First-principles data

compound  symmetry  functional  ΔH_mix relative to Be2Cd2STe3 (Pmm2) and Be2Zn2STe3 (Pmm2) [meV per atom]
Be4ZnCd3S2Te6  Fmm2  HSE  2.419